DFT results

- Cd3Zn3Se2Te4 (space group P3m1), Mn substituting for Zn (site 2 of 3), 1 in 9: DFT (r2SCAN) total magnetization of the cell 5 Bohr magnetons, maximum local spin moment 4.491 Bohr magnetons
- Rb4ZnCdPbSn (space group Cm): PBE0 theoretical band gap E_g 1.22 eV
- monoclinic Zn3SSe2 (space group Cc, #9): DFT (r2SCAN) electron effective mass 0.15 m_e
- monoclinic AuScOSe (space group P21, #4), neutral Sc-site vacancy (site 2 of 2), 32-atom cell, from the pure elements: DFT (r2SCAN) formation enthalpy 7.03 eV